First-principles data

[SevenNet-l3i5 (machine-learned potential)] Y3Sc4N7 (Cm), ε_biax = -1% in the (001) plane: E_strain = 3.137 meV per atom, average in-plane stress (tensile positive) = -3.911 GPa
[DFT (PBE)] MgSiO3 (R3c), ε_biax = -2.4% in the (0001) plane: hole effective mass (harmonic mean over directions) = 1.696 mₑ, E_strain = 18.12 meV per atom, average in-plane stress (tensile positive) = -14.11 GPa
[PET-MAD-S 1.6 (machine-learned potential)] Ga6P2AsSb3 (Pm), -0.8% biaxial strain in the (001) plane: mean atomic volume = 24.5 Å³ per atom
[DFT (PBEsol)] GaAl2N3 (P3m1): static dielectric constant ε0 = 9.2
[DFT (r2SCAN)] AlSe, atomically thin sheet, at the lattice parameters of GaSe: average nearest-neighbor distance = 2.453 angstrom, thickness t measured between outermost atomic centres = 4.846 angstrom, average distance from the Al site to its 4 nearest neighbors = 2.484 angstrom
[PBE+D3(BJ)] Cd3Bi2S2Cl8 (C2/m): hole effective mass (harmonic mean over directions) = 1.765 mₑ
[SevenNet-l3i5 (machine-learned potential)] MoSi2C3 (P3m1): lowest q = 0 optical phonon frequency ν_opt (minus sign if imaginary) = 27.74 cm^-1
[DFT (PBE)] MnFe2Pd4Ni5 (Pmm2), ε_biax = +2% in the (001) plane: DOS near EF (about ±0.4 eV) = 0.779 states/eV per atom, spin polarization near the Fermi level = -49.95 %, largest local magnetic moment (spin contribution) = 3.648 μB
[DFT (PBEsol)] In8P7As (Fmm2), ε_biax = +1% in the (001) plane: a-axis length = 8.437 angstrom, unit-cell parameter b = 16.87 angstrom, c lattice constant = 11.68 angstrom, density = 4.835 g/cm³, average nearest-neighbor distance = 2.557 angstrom, d_min(In–first shell) = 2.551 angstrom
[DFT (r2SCAN)] HfZrSiGeO8 (I-4m2), +1.2% biaxial strain in the (001) plane: electron effective mass m* = 1.93 mₑ
[PET-OMat-S (machine-learned potential)] MnFe3 (Pmm2), ε_biax = +1.6% in the (010) plane: mean atomic volume = 10.5 Å³ per atom
[DFT (PBEsol)] Zr5Al2C3 (R-3m), ε_biax = -1.5% in the (0001) plane: perpendicular strain ε⊥ along the (0001) normal = 0.888 %